Within LAK on r2SCAN geometries, an O atom (bonded to 4 Zn; 3.20 Å from the defect) at interstitial H (charge -1; as H on metal; nearest metals Zn at 1.6 Å, Zn at 1.7 Å, Zn at 2.8 Å, Zn at 3.1 Å and Zn at 3.2 Å) in amorphous indium zinc oxide with an atomic In:Zn ratio of 1:3 (remark: such values missed their lab check; a learned potential made the glass; usually not the lowest form at this charge; includes a lasting rearrangement of the glass; the sign means little, as η is near 1) is found to have a ¹⁷O QCC (C_Q) of -3.01 MHz.
An In atom (bonded to 5 O; 2.31 Å from the defect) at an O vacancy (charge +2; the missing O was bonded to 2 In and 1 Ga; nearest metals In at 2.3 Å, Ga at 2.7 Å, In at 2.8 Å, Ga at 3.1 Å and Ga at 3.3 Å) in a-InGaZnO (In:Ga:Zn = 1:4:1) was studied in r²SCAN (remark: not checked against measurements; a learned potential made the glass; without the cell's charged background, about 0.2 eV higher per unit of positive charge; with the core hole its sign may differ), where its In 1s XPS binding energy shift (initial-state approximation) referenced to the mean of all In sites in the defect-free film equals -0.04 eV and its initial-state In 1s core-level binding energy shift relative to the same atom in the defect-free structure equals -0.09 eV.
the reaction Al(CH3CH(CH2)CH3)(iPr-amd)* → Al(iPr-amd)* + CH3CH(CH2)CH3* on Al-terminated Ni2Al3(10-11) (iPr-amd: N,N'-diisopropylacetamidinate) was studied in r2SCAN+rVV10//rev-vdW-DF2 (remark: this method puts whole depositions too far uphill), where its ΔE$_{r}$ (each adsorbed species calculated separately) equals 0.39 eV.
The As–N complex (As$_\text{N}$–N$_\text{i}$) in gallium nitride GaN (net spin moment: 1 μB for charge +2, 0 μB for charge +1) was studied in HISS (remark: it has rearranged away from the named sites; one charge is never the lowest (negative U); the pair isn't bound at some charges; such values missed their lab check), where its full width at half maximum of the emission band at 0 K for electron capture at charge +2 equals 0.43 eV and its PL band width W(0 K) for hole capture by the +1 state equals 0.40 eV.
an isolated Pt adatom at a close-packed step edge of Au(100) was studied in transition-state theory on RPBE with r2SCAN+rVV10's prefactor (remark: the same calculation in r2SCAN+rVV10 missed its lab check on barriers; the adatom is metastable, as it's lower once it enters or rearranges the surface), where its terrace hopping rate per path at 25 °C equals 7.5e-06 s⁻¹, its terrace hopping rate per path at 100 °C equals 0.025 s⁻¹, its terrace hopping rate per path at 250 °C equals 250 s⁻¹ and its terrace hopping rate per path at 400 °C equals 42000 s⁻¹.
Within LAK on r2SCAN geometries, an In atom (bonded to 5 O at 2.06 to 2.29 Å) in amorphous In-Zn oxide (In:Zn = 5:1) (defect-free, quenched sample 5) (remark: such values missed their lab check, which had only other elements; a learned potential made the glass) is found to have a ¹¹⁵In NMR quadrupolar coupling parameter C_Q of 233 MHz.
Within r2SCAN on r2SCAN+rVV10 geometries, a C atom (bonded to 3 H and C) of intact adsorbed acetic acid on pristine bixbyite-type In$_{2}$O$_{3}$(111) (areal coverage of 0.56 per square nanometer) (remark: at best metastable, as a reacted form is lower) is found to have a Bader charge on C in the ground state of 0.04 e, an atoms-in-molecules (AIM) charge on C with the core vacancy present and its charge counted of -1.09 e and a ΔN$_{Bader}$ of the adsorbate (core-hole state minus ground state, overestimates charge transfer) of 0.21.
Within r²SCAN, the 11 non-hydroxyl O atoms (those within 4 Å of the defect) at interstitial H (charge -1; as a hydroxyl; nearest metals Zn at 2.5 Å, Zn at 2.6 Å, Zn at 2.7 Å, Zn at 2.8 Å and Zn at 2.9 Å) in amorphous gallium zinc oxide with an atomic Ga:Zn ratio of 1:5 (remark: not checked against measurements; a learned potential made the glass; metals trap two of the electrons, and in HSE06 such forms are almost never as stable as charge +1; includes a lasting rearrangement of the glass; without the cell's charged background, about 0.2 eV higher per unit of positive charge) is found to have a mean O 1s binding energy shift in the initial-state approximation, relative to the same atoms without the defect of 0.04 eV.
The reaction C5H5* → C5H4* + H* (ligand's decomposition on a metal; following CpH → C5H5* + H) on W(110) clean surface (surface cell area 1.13 nm²) was studied in rev-vdW-DF2//r2SCAN+rVV10, where its activation energy barrier (E$_{a}$) equals 0.91 eV and its energy barrier of the reverse step equals 0.95 eV.
Within HSE06 on r2SCAN geometries, an interstitial Fe solute atom in hydrogenated amorphous silicon carbonitride SiCN:H (39% H) (charge state +1, E$_{F}$ at midgap, averaged over the lowest-energy site of each cell) (remark: not checked against measurements; the glass is a bond-switching model; the glass settled further in some cells) is found to have a solution energy relative to a free iron atom of -1.30 eV.
an Al vacancy near the interface of SiO2 on the polar faces of Al0.25Ga0.75N (3.1 Å into the Al0.25Ga0.75N from interface 1, the metal face, (0001), of Al0.25Ga0.75N against SiO2, at a site bonded to 4 N) was studied in TASK (remark: one site in one model; one charge is only metastable; the defect moves or rebonds away from this site; not converged with the cell's size; an unsure charge correction; the same calculation in HSE06 missed its lab check), where its thermodynamic charge-state transition energy (+4/+3) from the valence band top of Al$_{0.25}$Ga$_{0.75}$N equals -0.78 eV.
the gas-phase ligand exchange PtH(MeCp)(CH3)2 + BH3 → PtH2(MeCp)(CH3) + BH2CH3 was studied in transition-state theory with Eckart tunneling on PBE0-D3(BJ)//ωB97X-D3(BJ) (remark: not checked against measurements; a lower saddle may exist), where its log10 of the high-pressure-limit rate constant (cm³ molecule⁻¹ s⁻¹) at 100 °C equals -21.6, its log10 of the high-pressure-limit rate constant (cm³ molecule⁻¹ s⁻¹) at 200 °C equals -19.9, its log10 of the high-pressure-limit rate constant (cm³ molecule⁻¹ s⁻¹) at 300 °C equals -18.8 and its log10 of the high-pressure-limit rate constant (cm³ molecule⁻¹ s⁻¹) at 400 °C equals -17.9.
N on O's site in MgZnO2 (Pmc21) (an ordered alloy, on the 2a site with 2 Mg + 2 Zn neighbours at a mean 1.98 Å) was studied in HSE (remark: the host's gap may be too narrow; not checked against measurements), where its transition level ε(3+/0) measured from the VBM equals 0.95 eV, its transition level ε(3+/0) measured down from the CBM equals 2.91 eV, its transition level ε(0/-) measured from the VBM equals 2.35 eV and its transition level ε(0/-) measured down from the CBM equals 1.51 eV.
cubic SrTiO$_{3}$ (Pm-3m) with Y at 6.25% of the Sr positions and a dopant density of 1.0 × 10²¹ /cm³ (periodic dopants in the neutral charge state, lattice vectors of the r2SCAN-relaxed undoped host, spin-orbit effects omitted) was studied in r²SCAN (remark: not checked against measurements; forms that distort the whole host were lower), where its Fermi level relative to the conduction band minimum equals 0.154 eV.
Mg on Hf's site next to a vacancy of O in HfZrO4 (Pc) (polar orthorhombic phase, Hf and Zr in alternate (001) planes, charge +1, spin 1/2, on the O site with 2 Hf and 1 Zr at a mean 2.11 Å, about C1 symmetry, nucleus: O with 2 Zr at 2.03 to 2.29 Å and 1 Hf at 2.11 Å, 2.55 Å from the atom with the most spin) was studied in DD-PBE0 on HSE06 geometries (remark: this charge is never the stable one), where its a$_{iso}$(¹⁷O) equals -15.1 MHz, its axial component of the ¹⁷O hyperfine tensor, (A∥ − A$_{iso}$)/2 equals -17.6 MHz, its ¹⁷O quadrupolar coupling constant C$_{Q}$ equals 2.03 MHz and its atomic spin population (Voronoi partitioning) equals 0.102 electrons.
Within r2SCAN ΔSCF on HSE06 geometries, an O atom (bonded to 2 Si at 1.61 to 1.67 Å with an angle of 126°; 2.4 Å from the defect's centre; 0.8 Å into the amorphous Si3N4 from the interface) at a Si dangling bond (backed by two N and one O) with added Br (charge 0; 0.2 Å into the amorphous SiO2 from the interface) in a stack of SiO$_{2}$/Si$_{3}$N$_{4}$ (remark: atoms' shifts narrowly missed their lab check; one small model of the interface) is found to have a XPS binding-energy shift of O 1s from the same atom's defect-free value of 0.29 eV.
Within HSE06 (partly with r2SCAN force constants) + T-matrix and Boltzmann transport, W at the Si position (W$_\text{Si}$) in 3C-SiC (q = +1, 1 unpaired spin, without phonon-carrier scattering) (remark: the same calculation in r2SCAN missed its lab check on dopants that give free carriers; the defect's scattering is probably a little low; leaves out scattering by the defect's spin or reorientation; from a small supercell, whose images affect the defect strongly; the force constants are rough) is found to have a κ$_{lat}$(300 K) at a defect concentration of 1×10¹⁷ cm⁻³ of 534 W m-1 K-1, a κ$_{L}$ at 300 K with 1 × 10¹⁸ defects/cm³ of 491 W m-1 K-1, a lattice heat conductivity for 1 × 10¹⁹ defects per cubic centimeter at 300 K of 356 W m-1 K-1 and a lattice thermal conductivity at 300 K for a defect concentration of 1 × 10²⁰ cm⁻³ of 155 W m-1 K-1.
a ZrSSe/ZrS$_{2}$ van der Waals bilayer in AbC CbA stacking, upper ZrSSe layer with S facing ZrS$_{2}$, Se facing vacuum and Zr in between (atomic planes listed from the bottom, A/B/C for anions, layers strained to share one in-plane unit cell) was studied in rev-vdW-DF2 (remark: not checked against measurements), where its potential step (top vacuum minus bottom vacuum) equals -22.6 mV.
tetragonal (P42/nmc) ZrO2 with Y on 3.12% of the cation sites and H on 1.56% of the anion sites (stress-free, one quasi-random Zr31YO63H cell) was studied in DFT-LDA (remark: not checked against measurements), where its calculated band-gap energy (counting any defect levels) equals 3.77 eV.
The reaction GaCl3(g) → GaCl2* + Cl* (dissociative adsorption) at two atoms of one trimer (bare As and bare As) on clean GaAs(111)B-(2×2) surface (surface cell area 1.66 nm²) was studied in HSE06-D3(BJ)//r2SCAN+rVV10 (remark: not checked against measurements), where its adsorption energy of the reactant before it reacts (negative values mean binding) equals -1.12 eV and its reaction energy with the separated reactants as the zero of energy, to the product equals -0.64 eV.
A Ga atom (bonded to 2 N at 1.87 to 1.91 Å, 1 O at 1.93 Å and 1 F at 2.08 Å; bonded to the added F; 0.7 Å into the GaN from the interface at the Ga face (0001) of GaN) at an N vacancy with added F (charge +2; 1.4 Å into the GaN from the interface at the Ga face (0001) of GaN) in a stack of SiO$_{2}$/GaN stack with interfaces on the polar GaN faces was studied in r2SCAN ΔSCF on HSE06 geometries (remark: atoms' shifts narrowly missed their lab check; one small model of the interface; a final state kept from drawing electrons into an empty level), where its XPS binding-energy shift of Ga 2p from the same atom's defect-free value equals 1.54 eV.
the product-side complex on the gas-phase ligand-exchange pathway from ReF$_{6}$ + AlH$_{3}$ to ReHF$_{5}$ + AlH$_{2}$F (spin-1/2 state) was studied in ωB97X-D3(BJ), where its entropy relative to the separated reactants at 298 K and 1 bar equals -143.8 J/(mol K), its length of the additional F-Al bond between the two reactants equals 1.83 Å, its Mayer bond order (MBO) of the additional F–Al bond linking the reactants equals 0.57, its Σq_Hirshfeld (atoms of reactant 1) equals -0.17 e and its α minus β electron population on the first reactant's atoms equals 1.01.
Within HSE06 ΔSCF on r2SCAN+rVV10 geometries, a surface Al atom (bonded to F and 3 N; 1.7 Å below the adsorbate-free surface's top heavy atom; one of 3 alike) beside intact adsorbed pyridine on AlN(0001) with a 3:4 ratio of adsorbed F to top-layer Al (areal coverage of 1.00 per square nanometer) (remark: its lab check passed, but had no case like this; the slab has an unscreened polarization field; the slab's own field lowers the top's lines by roughly 0.55 eV against the substrate's; a bond of the surface opens) is found to have an Al 2p3/2 core-level shift with respect to the substrate line of -0.29 eV.
The ligand transfer F* + GaCl3 → Cl* + GaFCl2, which hands Cl to a top Hf atom (originally bonded to 5 F and 1 O) on amorphous HfO$_{2}$ (6.7 F nm⁻²) (surface unit cell of 1.19 nm²) was studied in RPBE//r2SCAN+rVV10 (remark: r2SCAN+rVV10 missed its lab check on barriers; a higher saddle may lie on the way; a lower path may exist; a more strongly bound state lies off this path; one patch of a glass that a learned potential made; the barrier may be largely the molecule's release from another site; the surface is metastable, as it has a lower form), where its overall activation energy with desorption included, taken as the largest climb from any state to a later one equals 0.89 eV.
An ordered monolayer of the phosphonic acid C4H11O3P (R-PO(OH)2 → RPO3* + H2, R = butyl) on bare Al(111) (4.15 molecules per nm², 2 per cell) was studied in r2SCAN+rVV10 on rev-vdW-DF2 geometries (remark: not checked against measurements; a thicker slab binds a little more weakly), where its average reaction energy per adsorbate (uncoated surface and gas as reference, negative = favourable) equals -3.58 eV.
A Br atom (bonded to Ti, and to Ir of the surface; one of 3 alike) of intact adsorbed TiBr4 on pristine Ir(111) (areal coverage of 0.98 per square nanometer) was studied in RPBE ΔSCF on r2SCAN+rVV10 geometries (remark: not checked against measurements), where its Br 3d5/2 BE shift (after adding the work function of the surface without adsorbates, reference: Br attached to Ti in TiBr$_{4}$ vapor) equals -1.92 eV.
the aqueous cleavage of the In-P bond of In(OH)2(H2O)-PH2 (a cluster model of InP) by acetic acid (3 further explicit waters, etchant at 1 mol/L, a path on which the metal first binds the new group) was studied in ωB97M-V/SMD//B3LYP-D4 (remark: this method missed its lab check; includes the metal's uptake of water; the metal may hold too few waters), where its third-intermediate free energy relative to infinitely separated reactants (non-water ligand added to the metal, bond still intact, T = 25 °C) equals -5.9 kJ/mol, its G$_{rel}$ of the 4th TS (In–O bond-breaking step, 25 °C, separated reactants as reference) equals 6.1 kJ/mol, its fourth-intermediate Gibbs energy measured from the separated reactants, with the bond whole and a new group other than water on the metal, 25 °C equals -3.7 kJ/mol, its Gibbs free energy of the fifth transition state (In–P bond cleavage) relative to the separated reactants at 25 °C equals -2.4 kJ/mol and its relative free energy of the product complex (PC) at 25 °C, with the sum of the isolated reactants set to zero equals -19.0 kJ/mol.
Within BEEF-vdW on rev-vdW-DF2 geometries, an ordered monolayer of the carboxylic acid C12H25NO2 (R-COOH → RCOO* + H*, R = 11-aminoundecyl, H* on a surface anion) on uncoated rutile-phase TiO$_{2}$(110) (remark: this kind of calculation missed its lab check; sensitive to the slab's thickness; at one density or more, not every molecule is bonded to the surface; at one density or more, protons moved, so the layer isn't quite the equation's product) is found to have a grafting density σ with minimum energy per molecule (σ = 2.61, 3.49 or 5.23) of 2.61 molecules/nm².
Nb on Al's site in luzonite Ga3AlAs4 (P-43m) (an ordered alloy) was studied in r²SCAN (remark: the spin is unsure), where its number of unpaired electrons in the +2 charge state equals 0.0, its number of unpaired electrons in the +1 charge state equals 1, its number of unpaired electrons in the 0 charge state equals 2, its local magnetic moment on the Nb atom in charge state +1, within its PAW sphere equals 0.73 Bohr magnetons and its local magnetic moment on the Nb atom in charge state 0, within its PAW sphere equals 1.33 Bohr magnetons.
Within r²SCAN, an O atom (bonded to 3 In and 1 Ga; 2.88 Å from the defect) at an O vacancy holding two H (charge +2; as one H on metal and a hydroxyl; the missing O was bonded to 2 In and 2 Ga; nearest metals Ga at 1.8 Å, In at 2.4 Å, Ga at 2.4 Å, In at 2.4 Å and Ga at 3.4 Å) in amorphous indium gallium oxide with an atomic In:Ga ratio of 3:1 (remark: such values missed their lab check; a learned potential made the glass; the sign means little, as η is near 1) is found to have a ¹⁷O QCC (C_Q) of 2.12 MHz and a quadrupolar asymmetry parameter η$_{Q}$ of 0.90.
A Ga atom (bonded to 4 O; 2.54 Å from the defect) at two interstitial H from a split H2 (charge 0; as one H on metal and a hydroxyl; the metals nearest to either H are Ga at 1.6 Å, Ga at 2.4 Å, Ga at 2.5 Å, Zn at 2.8 Å and Ga at 3.0 Å) in amorphous gallium zinc oxide with an atomic Ga:Zn ratio of 5:1 was studied in r²SCAN (remark: not checked against measurements; a learned potential made the glass; with the core hole its sign may differ), where its Ga 1s XPS binding energy shift (initial-state approximation) referenced to the mean of all Ga sites in the defect-free film equals 0.03 eV and its initial-state Ga 1s core-level binding energy shift relative to the same atom in the defect-free structure equals 0.63 eV.
Within HSE, the Cl_O defect in amorphous InGaZnO$_{4}$ with a low mass density of 5.24 g cm⁻³ (remark: a learned potential made the glass; not checked against measurements) is found to have a standard deviation over sites of the Fermi level, counted upwards from the conduction band minimum, at which the ion takes two electrons and parts into a neutral O vacancy and a distant ion (charge +1) of 0.19 eV.